{"compound": "TaIr2Ga", "space_group": "I4/mmm", "system": "(100) surface, 6.0 Å film", "method": "HSE06", "remark": "doubtful", "electronic DOS in a window of about ±0.2 eV centered on the Fermi energy [states/eV per atom]": 0.607}
{"compound": "(112̄0) Sr₂NiGe surface", "space_group": "No. 160", "system": "thickness t = 10.5 Å", "method": "PBEsol", "electronic DOS in a window of about ±0.2 eV centered on the Fermi energy [states/eV per atom]": 0.901}
{"compound": "(101̄0) CuPd₆AuSn₄ surface", "space_group": "No. 164", "system": "thickness t = 3.9 Å", "method": "HSEsol", "electronic DOS in a window of about ±0.2 eV centered on the Fermi energy [states/eV per atom]": 0.392}
{"compound": "(001) Y₄CoPd surface", "space_group": "No. 15", "system": "thickness t = 10.2 Å", "method": "LDA", "electronic DOS in a window of about ±0.2 eV centered on the Fermi energy [states/eV per atom]": 1.152}
{"compound": "Hf2Ir", "space_group": "I4/mmm", "method": "SG4", "electronic DOS in a window of about ±0.2 eV centered on the Fermi energy [states/eV per atom]": 0.635, "mean magnitude of the group velocity on the Fermi surface [10⁵ m/s]": 4.041}
{"compound": "NpSi", "space_group": "No. 63", "method": "HSE06", "electronic DOS in a window of about ±0.2 eV centered on the Fermi energy [states/eV per atom]": 1.005}
{"compound": "(110) Mg₃RhCu₂ surface", "space_group": "No. 123", "system": "thickness t = 11.1 Å", "method": "HSE06", "remark": "doubtful", "electronic DOS in a window of about ±0.2 eV centered on the Fermi energy [states/eV per atom]": 0.360}
{"compound": "HfPdIn", "space_group": "No. 189", "method": "PBEsol", "electronic DOS in a window of about ±0.2 eV centered on the Fermi energy [states/eV per atom]": 0.518}
{"compound": "(112̄0) Ru₂Co₃Ni surface", "space_group": "No. 156", "system": "thickness t = 3.9 Å", "method": "HSE06", "remark": "doubtful: the cells may be in different spin or electronic states, so their differences needn't come from the stated change", "electronic DOS in a window of about ±0.2 eV centered on the Fermi energy [states/eV per atom]": 0.291, "spin polarization ratio near the Fermi energy [%]": 6.14}
{"compound": "(112̄0) Nb₃WC₄ surface", "space_group": "No. 166", "system": "thickness t = 6.3 Å", "method": "PBEsol", "remark": "doubtful", "electronic DOS in a window of about ±0.2 eV centered on the Fermi energy [states/eV per atom]": 0.548}
{"compound": "(100) Nb₈Au surface", "space_group": "No. 139", "system": "thickness t = 19.3 Å", "method": "r2SCAN+SOC", "electronic DOS in a window of about ±0.2 eV centered on the Fermi energy [states/eV per atom]": 1.013}
{"compound": "(100) YPt₂Cu surface", "space_group": "No. 139", "system": "thickness t = 6.1 Å", "method": "HSE06", "remark": "doubtful", "electronic DOS in a window of about ±0.2 eV centered on the Fermi energy [states/eV per atom]": 0.347}